According to r2SCAN with HSE06 band edges, ZrMo2/AlGaN2(10-10) (remark: this method failed its lab check) has a φBn of 1.44 eV and a φBp of 2.74 eV.

At the r2SCAN with HSE06 band edges level, Nb3Ga2/3C-SiC(110) (remark: this method failed its lab check) shows a φBn of 0.53 eV and a φBp of 1.69 eV.

At the r2SCAN+rVV10 with HSE06 band edges level, 1L-ZrNCl on a Sb(01-12) electrode (remark: this method failed a lab check: a barrier's change between two contacts, against spectra) shows a φBn of 0.202 eV and a φBp of 2.679 eV.

At the r2SCAN with HSE06 band edges level, VIr3/4H-SiC(0001) (remark: this method failed its lab check) shows a φBn of 1.54 eV and a φBp of 1.59 eV.

According to r2SCAN with HSE06 band edges, TiSi/ZnSe(001) (remark: this method failed a lab check: a barrier's change between two contacts on one III–V crystal; this method failed a lab check: a barrier's change between two nitrides or other such compounds on Si or Ge) has a φBn of 0.49 eV and a φBp of 1.80 eV.

At the r2SCAN+rVV10 with HSE06 band edges level, 1L-MoTe2 on a RuAl(110) electrode (remark: this method failed a lab check: a barrier's change between two contacts, against spectra) shows a φBn of 0.659 eV and a φBp of 0.717 eV.

At the r2SCAN with HSE06 band edges level, PdCoO2 on 6H-SiC(0001) (remark: this method failed its lab check) shows a φBn of 1.73 eV and a φBp of 1.18 eV.

At the r2SCAN+rVV10 with HSE06 band edges level, C2/c Cu6Sn5(001) on P-4m2 HgCdTe2(100) [zincblende (110)] (remark: this method failed a lab check: a barrier's change between two metals on one substrate) shows a φBn of -0.12 eV and a φBp of 0.55 eV.

According to r2SCAN with hybrid band edges, amorphous Al0.8Ta0.2O1.03N0.44 on 4H-SiC (remark: a learned potential made the glass; this method failed a lab check: barrier for electrons) has an electron barrier height of 0.382 eV.

At the r2SCAN with HSE06 band edges level, Ni3B on AlN(000-1) (remark: this method failed its lab check) shows a φBn of 2.48 eV and a φBp of 3.13 eV.

At the r2SCAN with HSE06 band edges level, Ni3Si/ZnTe(001) (remark: this method failed its lab check) shows a φBn of 1.41 eV and a φBp of 0.55 eV.

At the r2SCAN with HSE06 band edges level, ScIr/6H-SiC(000-1) (remark: this method failed its lab check) shows a φBn of 1.62 eV and a φBp of 1.29 eV.

According to r2SCAN+rVV10 with HSE06 band edges, BaZrO3(100) contacted by HfTe3(001) (remark: this method failed a lab check: a barrier's change between two metals on one substrate) has a φBn of 3.22 eV and a φBp of 1.46 eV.

At the r2SCAN+rVV10 with HSE06 band edges level, 1L-WSe2 on a Mo(111) electrode (remark: this method failed a lab check: a barrier's change between two contacts, against spectra) shows a φBn of 0.709 eV and a φBp of 1.04 eV.

At the r2SCAN+rVV10 with HSE06 band edges level, Sb2S3(100) contacted by FeCo(110) (remark: this method failed a lab check: a barrier's change between two metals on one substrate) shows a φBn of 0.80 eV and a φBp of 0.98 eV.

At the r2SCAN with HSE06 band edges level, ZrAl3 on 4H-SiC(0001) (remark: this method failed its lab check) shows a φBn of 1.01 eV and a φBp of 2.13 eV.